First-principles data

HSE06 hybrid DFT predicts that substitutional phosphorus on the aluminum site in wurtzite aluminum nitride (charge +1, spin 1/2, about Cs symmetry, nucleus: Al with 4 N at 1.87 to 1.93 Å, 3.18 Å from the atom with the most spin) (remark: this charge is never the stable one; the isotropic part lacks core polarization) has a principal ²⁷Al hyperfine value (smallest in size) of 68.2 MHz, a principal ²⁷Al hyperfine value (middle in size) of 68.5 MHz and a principal ²⁷Al hyperfine value (largest in size) of 80.6 MHz.

HSE06 hybrid DFT predicts that Cl on O's site next to a vacancy of Al in alpha-Al2O3 [R-3c] (charge +1, spin 1/2, about C1 symmetry, nucleus: Al with 6 O at 1.82 to 2.01 Å, 1.88 Å from the atom with the most spin) (remark: the ground state is unsure; the isotropic part lacks core polarization) has a principal ²⁷Al hyperfine value (smallest in size) of -12.0 MHz, a principal ²⁷Al hyperfine value (middle in size) of -16.8 MHz and a principal ²⁷Al hyperfine value (largest in size) of -16.9 MHz.